Simulation summary

Cs3B6H12Se4Br (P63mc) by r²SCAN -> formation enthalpy -0.51 eV per atom